Q: What does HSE06+D3(BJ) give for Na₂ThBr₅Cl (Cm)?
A: The bulk modulus B is 14 GPa.

Q: What does PBEsol+DMFT give for VHfCN (I4$_{1}$md)?
A: The long-time d-shell moment in the paramagnet (maximum over sites) is 0.528 μB, the instantaneous d-shell moment (maximum over sites) is 1.846 μB and the mass enhancement m*/m is 1.540.